{"compound": "amorphous Al2O3 surface bearing 7.2 OH groups per nm²", "system": "Hf(NO3)4 adsorbed, 1.11 nm² cell, gas at 10 Pa", "method": "transition-state theory on HSE06-D3(BJ)//r²SCAN+rVV10", "remark": "not checked against measurements; includes a surface proton's move; one patch of a glass that a learned potential made; the slab has a lower form", "log10(equilibrium coverage) of the molecularly adsorbed species at 250 °C, as a fraction of sites and with reactions neglected": 0.0}
{"compound": "amorphous Si3N4 with 4.3 NH2 and 4.3 NH per nm²", "system": "tricarbonyl(trimethylenemethane)ruthenium adsorbed on a full inhibitor layer of butylamine (bound by BuNH2 → C4H11N*; 1.7 per nm²), less one molecule per cell,, 1.16 nm² cell, gas at 10 Pa", "method": "transition-state theory on optB88-vdW//r²SCAN+rVV10", "remark": "not checked against measurements; one patch of a glass that a learned potential made; the slab has a lower form; with estimated vibrations", "log10(equilibrium coverage) of the molecularly adsorbed species at 250 °C, as a fraction of sites and with reactions neglected": -5.8}
{"compound": "clean Ru(0001) surface", "system": "MoO2Cl2 adsorbed on a full inhibitor layer of ethanol (bound by EtOH → C2H5O* + ½ H2; 5.7 per nm²), less one molecule per cell,, 1.57 nm² cell, gas at 10 Pa", "method": "transition-state theory on r²SCAN+rVV10", "remark": "not checked against measurements; it binds more strongly between the inhibitors; the adsorbed precursor is ionized, so this holds only at about one per cell; with estimated vibrations", "log10(equilibrium coverage) of the molecularly adsorbed species at 400 °C, as a fraction of sites and with reactions neglected": -8.2}
{"compound": "amorphous SiO2 with 4.1 OH per nm²", "system": "bis(tert-butylimido)bis(dimethylamido)molybdenum adsorbed on a full inhibitor layer of bis(dimethylamino)dimethylsilane (bound by SiMe2(NMe2)2 + H* → SiC4H12N* + C2H7N; 2.1 per nm²), less one molecule per cell,, 1.45 nm² cell, gas at 10 Pa", "method": "transition-state theory on optB88-vdW//r²SCAN+rVV10", "remark": "not checked against measurements; one patch of a glass that a learned potential made; the reference layer relaxed to a lower form; the slab has a lower form; with estimated vibrations", "log10(equilibrium coverage) of the molecularly adsorbed species at 250 °C, as a fraction of sites and with reactions neglected": -4.5}
{"compound": "clean Cu(111) surface", "system": "2,2,6,6-tetramethyl-3,5-heptanedione (enol) adsorbed, 1.48 nm² cell, gas at 10 Pa", "method": "transition-state theory on optB88-vdW//r²SCAN+rVV10", "remark": "not checked against measurements", "log10(equilibrium coverage) of the molecularly adsorbed species at 250 °C, as a fraction of sites and with reactions neglected": -4.5}
{"compound": "clean W(110) surface", "system": "(cyclopentadienyl)tris(dimethylamido)hafnium adsorbed on a full inhibitor layer of isopropanol (bound by iPrOH → C3H7O* + ½ H2; 4.0 per nm²), 1.48 nm² cell, gas at 10 Pa", "method": "transition-state theory on rev-vdW-DF2//r²SCAN+rVV10", "remark": "not checked against measurements; with estimated vibrations", "log10(equilibrium coverage) of the molecularly adsorbed species at 250 °C, as a fraction of sites and with reactions neglected": -9.7}
{"compound": "bare Mo(110)", "system": "Mo(CO)6 adsorbed on a full inhibitor layer of methanesulfonic acid (bound by MeSO3H → CH3SO3* + ½ H2; 5.9 per nm²), 1.54 nm² cell, gas at 10 Pa", "method": "transition-state theory on optB88-vdW//r²SCAN+rVV10", "remark": "not checked against measurements; with estimated vibrations", "log10(equilibrium coverage) of the molecularly adsorbed species at 250 °C, as a fraction of sites and with reactions neglected": -7.7}
{"compound": "amorphous HfO2 surface bearing 6.7 OH groups per nm²", "system": "(cyclopentadienyl)tris(dimethylamido)hafnium adsorbed on a full inhibitor layer of 3-hexyne (bound by hexyne + H* → C6H11*; 2.5 per nm²), 1.19 nm² cell, gas at 10 Pa", "method": "transition-state theory on ωB97M-V//r²SCAN+rVV10", "remark": "not checked against measurements; one patch of a glass that a learned potential made; with estimated vibrations", "log10(equilibrium coverage) of the molecularly adsorbed species at 250 °C, as a fraction of sites and with reactions neglected": -7.6}